First-principles data

According to r²SCAN, Be₆TeS₅ (No. 156) has a density of 3.00 g/cm³, an energy above competing phases of 82 meV/atom and a cohesive energy of 4.33 eV/atom. According to r²SCAN, L12 FeNi3 (Pm-3m) has a density of 8.87 g/cm³, an energy above competing phases of -29 meV/atom, a cohesive energy of 4.79 eV/atom and a states at Fermi level of 0.61 per eV per atom. According to r²SCAN, Mn3Pd6Pb (P4/mmm) has a shear modulus of 57 GPa and a Young's modulus of 150 GPa. At the r²SCAN level, (NH₄)₄KMgZn₆In₂F₂₁ (No. 1) shows a hole self-trapping energy of 1.43 eV and a depth of the self-trapped hole's level of 3.10 eV. According to HSE06+D3, Ba₂AsF (No. 29) has a net magnetic moment of 0.0 μB/atom. At the r²SCAN level, Ti₂TcSi₂(211) (No. 127) shows a work function of 4.4 eV. According to r²SCAN, the (100) surface of orthorhombic CaZrO3 (Pnma) has a surface energy of 1.3 J/m2. According to r2SCAN+U, AuV₂O₆ (No. 2) has a density of 4.92 g/cm³. At the HSEsol level, ZnAlPS (No. 156) shows a theoretical least direct gap of 2.94 eV, a density of 3.26 g/cm³ and an energy above competing phases of 0 meV/atom. At the r2SCAN+rVV10 level, Cu₂MgSiTe₄(103) (No. 121) shows a surface energy of 0.6 J/m2. According to r2SCAN+rVV10, Pt₃Te₅Se (No. 157) has a volume of 24 Å³/atom. According to HSE06, CrSnNbO₆ (No. 102) has a theoretical band gap of 3.3 eV.